Computed values

According to HSE06 hybrid DFT, the (11-20) surface of LaZnPS (R-3m) (4.3 Å film) has a computed min. direct gap of 2.577 eV.
At the HSE12 level, the (001) surface of K2UO4 (I4/mmm) (19.8 Å film) shows a computed min. direct gap of 4.657 eV.
At the DFT (PBEsol) level, the (100) surface of RbNa2TaSe4 (I-42m) (3.8 Å film) shows a computed min. direct gap of 2.106 eV.
At the HSE06 hybrid DFT level, a two-dimensional (2D) nanosheet of monoclinic cobalt(III) chloride (C2/m, no. 12) (number of layers: 3) shows a computed min. direct gap of 3.420 eV.
At the HSE06 hybrid DFT level, Cd2Zn3Se2Te3 (Cm) shows a computed min. direct gap of 1.732 eV.
At the HSE06 hybrid DFT level, monoclinic ordered In0.5Al0.5Se (001) (C2/c, no. 15) (film 12.3 angstroms in thickness) shows a computed min. direct gap of 1.839 eV.
According to PBEsol+D3(BJ), rhombohedral barium hexafluoroplumbate (11-20) (R-3, no. 148) (film 11.1 angstroms in thickness) has a computed min. direct gap of 3.075 eV.
At the HSE06 hybrid DFT level, hexagonal ordered Ba0.5Ca0.5As (11-20) (P-6m2, no. 187) (film 9.5 angstroms in thickness) shows a computed min. direct gap of 0.535 eV.
According to HSE06 hybrid DFT, rhombohedral HgIn4As4Se (R3m, no. 160) has a computed min. direct gap of 0.277 eV.
According to HISS, orthorhombic ordered Cd0.5Zn0.5S (010) (Pmc2_1, no. 26) (film 20.6 angstroms in thickness) has a computed min. direct gap of 3.177 eV.
At the HISS+SOC level, the (110) surface of RbTlO (C2/m) (10.6 Å film) shows a computed min. direct gap of 2.640 eV.
At the DFT-LDA level, a two-dimensional (2D) nanosheet of monoclinic HfSn2S4Se2 (C2/m, no. 12) (number of layers: 2) shows a computed min. direct gap of 0.534 eV.